Formula & Case & Functional & Remark & Result \\
\hline
a-InGaZnO4 with a surface OH coverage of 6.9 per nm² & reaction HfCl4 → HfCl3* + Cl* at a full inhibitor layer of aniline (bound by aniline + OH* → C6H6N* + H2O; 4.3 per nm²), 1.16 nm² cell, gas at 10 Pa & transition-state theory on HSE06-D3(BJ)//r2SCAN+rVV10 & not checked against measurements; an unconfirmed saddle; one patch of a glass that a learned potential made; the slab has a lower form; with estimated vibrations & log10 of the surface reaction rate constant relative to the adsorbed state, k in s⁻¹, T = 250 °C -5.2 \\
cluster of 5 Ir atoms on α-cristobalite SiO2(101) terminated by 2.4 OSi(CH3)3 and 2.4 OH groups per square nanometer & - & r2SCAN+rVV10 & this method missed its lab check; reactions weren't searched for, so a lower one may exist & energy of the surface-bond-breaking configuration relative to the lowest-energy intact configuration -1.50 eV \\